Relaxed structures from a DFT study of SiH3Cl adsorbed on Si-terminated tetragonal WSi2(112) precovered with 16.9 F per nm²

They can include metastable forms and reference structures, such as a clean host or a free molecule. Learned potentials proposed many of the starting structures, and made any amorphous part.

A slab (ClF21H3Si61W24), relaxed in rev-vdW-DF2 with the first 48 atoms held:
110
Lattice="12.8777 0 0 -3.2607 9.6582 0 0 0 27.5" pbc="T T F"
Si 3.079 3.092 6
Si 9.518 3.092 6
Si -0.154 6.311 6
Si 6.285 6.311 6
Si 3.051 9.531 6
Si 9.49 9.531 6
Si 5.51 2.3 6.67
Si 11.949 2.3 6.67
Si 2.276 5.519 6.67
Si 8.715 5.519 6.67
Si -0.957 8.739 6.67
Si 5.482 8.739 6.67
W 1.479 1.485 7.322
W 7.918 1.485 7.322
W 4.685 4.705 7.322
W 11.124 4.705 7.322
W 1.451 7.924 7.322
W 7.89 7.924 7.322
Si 3.887 0.671 7.973
Si 10.326 0.671 7.973
Si 0.654 3.89 7.973
Si 7.093 3.89 7.973
Si 3.86 7.109 7.973
Si 10.299 7.109 7.973
Si 3.085 3.098 8.643
Si 9.524 3.098 8.643
Si -0.148 6.317 8.643
Si 6.29 6.317 8.643
Si 3.057 9.537 8.643
Si 9.496 9.537 8.643
W 5.493 2.283 9.294
W 11.932 2.283 9.294
W 2.26 5.503 9.294
W 8.699 5.503 9.294
W -0.973 8.722 9.294
W 5.465 8.722 9.294
Si 1.462 1.468 9.946
Si 7.901 1.468 9.946
Si 4.668 4.688 9.946
Si 11.107 4.688 9.946
Si 1.435 7.907 9.946
Si 7.874 7.907 9.946
Si 3.893 0.676 10.616
Si 10.332 0.676 10.616
Si 0.66 3.896 10.616
Si 7.099 3.896 10.616
Si 3.866 7.115 10.616
Si 10.304 7.115 10.616
W 9.499 3.084 11.242
W -0.177 6.308 11.234
W 6.27 6.28 11.236
W 3.029 9.515 11.233
W 9.483 9.524 11.243
W 3.071 3.078 11.257
Si 2.198 5.524 11.923
Si 5.527 2.206 12.017
Si 5.44 8.672 12.03
Si 11.903 2.259 12.117
Si 8.656 5.479 12.056
Si -1.012 8.691 12.058
Si 1.514 1.512 12.538
Si 7.911 1.498 12.5
Si 4.673 4.648 12.506
Si 11.121 4.728 12.505
Si 1.44 7.935 12.477
Si 7.908 7.922 12.511
W 10.297 0.65 13.128
W 3.932 0.675 13.22
W 0.682 3.93 13.185
W 3.85 7.096 13.236
W 7.097 3.919 13.254
W 10.303 7.162 13.255
Si 3.073 3.044 13.822
Si 8.948 9.222 14.34
Si 9.129 2.467 14.362
Si 2.531 5.316 14.519
Si -0.637 5.602 14.451
Si 5.604 5.62 14.473
Si 2.465 8.742 14.485
F 6.055 9.436 14.995
F 0.515 0.92 15.112
Si 5.218 1.627 15.097
F 6.153 2.988 15.1
Si 8.427 4.901 15.094
F 9.196 6.371 15.079
Si -1.26 8.138 15.086
Si 5.146 8.058 15.089
F -0.422 9.579 15.068
F 6.657 0.65 15.247
F 9.918 4.057 15.208
F 0.213 7.198 15.15
Si 0.299 2.659 15.323
F 6.577 7.07 15.32
F 8.64 2.108 15.87
F 5.134 5.132 15.941
F 8.566 8.808 15.86
F -0.993 5.314 16.008
F 2.026 8.481 16.016
F 11.803 2.527 16.128
F 2.286 5.432 16.101
F 1.42 2.785 16.461
F 4.659 1.638 16.577
F 7.939 4.864 16.601
F -1.674 8.098 16.614
F 4.694 8.138 16.607
H 1.092 5.142 18.748
H 2.909 6.779 18.655
Cl 3.769 4.007 18.86
Si 2.425 5.524 19.287
H 2.361 5.675 20.765

A slab (ClF21H3Si61W24), relaxed in rev-vdW-DF2 with the first 48 atoms held:
110
Lattice="12.8777 0 0 -3.2607 9.6582 0 0 0 27.5" pbc="T T F"
Si 3.079 3.092 6
Si 9.518 3.092 6
Si -0.154 6.311 6
Si 6.285 6.311 6
Si 3.051 9.531 6
Si 9.49 9.531 6
Si 5.51 2.3 6.67
Si 11.949 2.3 6.67
Si 2.276 5.519 6.67
Si 8.715 5.519 6.67
Si -0.957 8.739 6.67
Si 5.482 8.739 6.67
W 1.479 1.485 7.322
W 7.918 1.485 7.322
W 4.685 4.705 7.322
W 11.124 4.705 7.322
W 1.451 7.924 7.322
W 7.89 7.924 7.322
Si 3.887 0.671 7.973
Si 10.326 0.671 7.973
Si 0.654 3.89 7.973
Si 7.093 3.89 7.973
Si 3.86 7.109 7.973
Si 10.299 7.109 7.973
Si 3.085 3.098 8.643
Si 9.524 3.098 8.643
Si -0.148 6.317 8.643
Si 6.29 6.317 8.643
Si 3.057 9.537 8.643
Si 9.496 9.537 8.643
W 5.493 2.283 9.294
W 11.932 2.283 9.294
W 2.26 5.503 9.294
W 8.699 5.503 9.294
W -0.973 8.722 9.294
W 5.465 8.722 9.294
Si 1.462 1.468 9.946
Si 7.901 1.468 9.946
Si 4.668 4.688 9.946
Si 11.107 4.688 9.946
Si 1.435 7.907 9.946
Si 7.874 7.907 9.946
Si 3.893 0.676 10.616
Si 10.332 0.676 10.616
Si 0.66 3.896 10.616
Si 7.099 3.896 10.616
Si 3.866 7.115 10.616
Si 10.304 7.115 10.616
W 3.066 3.092 11.231
W 9.513 3.069 11.232
W -0.172 6.305 11.242
W 6.268 6.291 11.25
W 3.042 9.52 11.214
W 9.473 9.516 11.249
Si 5.506 2.21 11.994
Si 8.689 5.449 12.02
Si 2.204 5.552 12.016
Si -0.98 8.705 12.027
Si 5.383 8.702 11.98
Si 11.914 2.242 12.081
Si 1.492 1.509 12.515
Si 7.933 1.483 12.457
Si 11.111 4.685 12.466
Si 7.866 7.873 12.508
Si 1.481 7.962 12.52
Si 4.66 4.748 12.587
W 3.851 0.718 13.137
W 7.131 3.862 13.212
W 0.717 3.963 13.241
W 3.837 7.148 13.219
W 10.314 7.17 13.232
W 10.315 0.656 13.251
Si 3.046 3.027 13.757
Si 6.067 6.027 14.213
Si -0.705 5.749 14.255
Si 8.866 8.89 14.447
Si 5.958 8.383 14.528
Si 8.774 2.209 14.562
Si 5.257 3.095 14.608
F 4.958 0.096 14.852
F 2.576 0.136 14.98
F 9.312 6.216 14.995
Si 3.083 8.765 15.027
Si 11.575 1.663 15.106
F -0.334 3.023 15.074
Si 8.463 4.777 15.076
F 3.062 5.967 15.054
Si -1.209 8.221 15.063
F 9.921 3.895 15.169
F 0.323 7.549 15.178
F 7.194 0.461 15.272
F 0.156 0.69 15.284
Si 1.898 4.83 15.423
F 5.54 5.619 15.73
F -1.144 5.5 15.794
F 8.441 8.376 15.923
F 5.261 2.663 16.146
F 5.763 8.453 16.132
F 8.548 2.147 16.154
F 2.694 3.694 16.265
F 2.786 8.206 16.483
F 11.147 1.703 16.63
F 8.026 4.867 16.596
F 1.202 5.561 16.649
F -1.703 8.165 16.57
H 3.72 0.545 17.508
Cl 1.136 1.586 18.329
Si 3.136 1.19 18.715
H 3.821 2.476 19.001
H 3.205 0.269 19.877

A slab (ClF21H3Si61W24), relaxed in rev-vdW-DF2 with the first 48 atoms held:
110
Lattice="12.8777 0 0 -3.2607 9.6582 0 0 0 27.5" pbc="T T F"
Si 3.079 3.092 6
Si 9.518 3.092 6
Si -0.154 6.311 6
Si 6.285 6.311 6
Si 3.051 9.531 6
Si 9.49 9.531 6
Si 5.51 2.3 6.67
Si 11.949 2.3 6.67
Si 2.276 5.519 6.67
Si 8.715 5.519 6.67
Si -0.957 8.739 6.67
Si 5.482 8.739 6.67
W 1.479 1.485 7.322
W 7.918 1.485 7.322
W 4.685 4.705 7.322
W 11.124 4.705 7.322
W 1.451 7.924 7.322
W 7.89 7.924 7.322
Si 3.887 0.671 7.973
Si 10.326 0.671 7.973
Si 0.654 3.89 7.973
Si 7.093 3.89 7.973
Si 3.86 7.109 7.973
Si 10.299 7.109 7.973
Si 3.085 3.098 8.643
Si 9.524 3.098 8.643
Si -0.148 6.317 8.643
Si 6.29 6.317 8.643
Si 3.057 9.537 8.643
Si 9.496 9.537 8.643
W 5.493 2.283 9.294
W 11.932 2.283 9.294
W 2.26 5.503 9.294
W 8.699 5.503 9.294
W -0.973 8.722 9.294
W 5.465 8.722 9.294
Si 1.462 1.468 9.946
Si 7.901 1.468 9.946
Si 4.668 4.688 9.946
Si 11.107 4.688 9.946
Si 1.435 7.907 9.946
Si 7.874 7.907 9.946
Si 3.893 0.676 10.616
Si 10.332 0.676 10.616
Si 0.66 3.896 10.616
Si 7.099 3.896 10.616
Si 3.866 7.115 10.616
Si 10.304 7.115 10.616
W 9.507 3.074 11.227
W -0.163 6.3 11.241
W 6.26 6.304 11.219
W 3.039 9.519 11.242
W 9.469 9.506 11.244
W 3.063 3.08 11.259
Si 5.413 8.751 11.897
Si 8.727 5.424 12.038
Si 2.235 5.472 12.048
Si -1.029 8.678 11.959
Si 11.88 2.249 12.062
Si 5.464 2.25 12.069
Si 1.44 1.482 12.458
Si 7.926 1.53 12.511
Si 4.699 4.717 12.529
Si 11.155 4.71 12.513
Si 1.451 7.926 12.47
Si 7.855 7.86 12.539
W 3.859 0.644 13.244
W 10.299 0.635 13.224
W 7.127 3.93 13.245
W 10.315 7.136 13.219
W 3.871 7.217 13.172
W 0.701 3.912 13.267
Si 6.137 6.218 13.739
Si 2.436 2.3 14.431
Si -0.649 5.835 14.383
Si 2.501 8.939 14.419
Si 8.907 8.878 14.448
Si 8.984 2.494 14.47
Si 5.599 8.685 14.508
Si -0.833 8.595 14.598
F 10.149 3.622 14.9
F 3.042 6.283 15.026
F 0.376 7.151 15.009
Si 5.104 1.684 15.081
Si 11.537 1.67 15.094
F -0.334 3.005 15.051
F 5.925 3.136 15.053
Si 2.139 4.873 15.09
F 9.336 6.129 15.072
F 0.139 0.654 15.248
F 6.62 0.798 15.168
F 3.563 3.987 15.273
Si 8.031 5.141 15.385
F 8.537 2.029 15.947
F -1.118 5.422 15.868
F 8.446 8.374 15.914
F 2.047 2.097 15.983
F 6.928 6.183 16.007
F 2.216 8.501 15.95
F 5.423 8.606 16.098
F -1.128 8.815 16.16
F 4.707 1.64 16.613
F 11.174 1.673 16.634
F 1.606 4.966 16.579
F 8.47 4.469 16.758
H 6.91 2.45 18.243
Cl 5.018 4.663 18.192
Si 6.234 3.331 19.227
H 7.227 4.128 19.992
H 5.366 2.542 20.138

A slab (ClF21H3Si61W24), relaxed in rev-vdW-DF2 with the first 48 atoms held:
110
Lattice="12.8777 0 0 -3.2607 9.6582 0 0 0 27.5" pbc="T T F"
Si 3.079 3.092 6
Si 9.518 3.092 6
Si -0.154 6.311 6
Si 6.285 6.311 6
Si 3.051 9.531 6
Si 9.49 9.531 6
Si 5.51 2.3 6.67
Si 11.949 2.3 6.67
Si 2.276 5.519 6.67
Si 8.715 5.519 6.67
Si -0.957 8.739 6.67
Si 5.482 8.739 6.67
W 1.479 1.485 7.322
W 7.918 1.485 7.322
W 4.685 4.705 7.322
W 11.124 4.705 7.322
W 1.451 7.924 7.322
W 7.89 7.924 7.322
Si 3.887 0.671 7.973
Si 10.326 0.671 7.973
Si 0.654 3.89 7.973
Si 7.093 3.89 7.973
Si 3.86 7.109 7.973
Si 10.299 7.109 7.973
Si 3.085 3.098 8.643
Si 9.524 3.098 8.643
Si -0.148 6.317 8.643
Si 6.29 6.317 8.643
Si 3.057 9.537 8.643
Si 9.496 9.537 8.643
W 5.493 2.283 9.294
W 11.932 2.283 9.294
W 2.26 5.503 9.294
W 8.699 5.503 9.294
W -0.973 8.722 9.294
W 5.465 8.722 9.294
Si 1.462 1.468 9.946
Si 7.901 1.468 9.946
Si 4.668 4.688 9.946
Si 11.107 4.688 9.946
Si 1.435 7.907 9.946
Si 7.874 7.907 9.946
Si 3.893 0.676 10.616
Si 10.332 0.676 10.616
Si 0.66 3.896 10.616
Si 7.099 3.896 10.616
Si 3.866 7.115 10.616
Si 10.304 7.115 10.616
W 9.505 3.078 11.232
W -0.162 6.297 11.239
W 6.263 6.303 11.215
W 3.037 9.52 11.232
W 9.468 9.51 11.236
W 3.068 3.08 11.251
Si 5.412 8.746 11.903
Si 8.725 5.434 12.043
Si -1.031 8.674 11.97
Si 5.455 2.257 12.079
Si 11.884 2.25 12.067
Si 2.242 5.47 12.054
Si 1.45 1.484 12.449
Si 7.913 1.509 12.475
Si 4.711 4.733 12.542
Si 11.16 4.711 12.51
Si 1.455 7.929 12.471
Si 7.869 7.874 12.582
W 3.857 0.641 13.247
W 10.289 0.65 13.215
W 10.315 7.128 13.219
W 3.865 7.205 13.159
W 0.722 3.899 13.266
W 7.145 3.924 13.258
Si 6.194 6.26 13.732
Si -0.636 5.825 14.371
Si 2.509 8.925 14.429
Si 2.419 2.26 14.452
Si 8.866 2.422 14.47
Si 5.688 8.606 14.508
Si 8.967 8.985 14.473
Si -0.847 8.594 14.623
F 3.05 6.285 15.02
F 0.404 7.109 14.971
F 0.353 0.536 15.072
Si 5.095 1.676 15.093
Si 11.328 1.903 15.068
F -0.253 2.958 15.057
F 5.931 3.124 15.057
F 10.289 3.399 15.097
Si 2.169 4.86 15.101
F 9.314 6.119 15.08
F 6.609 0.772 15.162
F 3.595 4.012 15.33
Si 8.014 5.139 15.427
F -1.117 5.398 15.85
F 8.464 8.416 15.902
F 8.492 1.968 15.97
F 2.065 2.098 16.012
F 2.201 8.482 15.952
F 5.48 8.549 16.096
F 6.915 6.086 16.162
F -1.039 8.747 16.205
F 11.278 1.584 16.617
F 4.713 1.657 16.627
F 1.602 4.972 16.577
F 8.553 4.402 16.729
H 9.923 0.153 18.572
Cl 7.032 0.449 18.719
H 5.429 7.73 18.941
Si 5.531 9.172 19.29
H 5.679 9.339 20.76
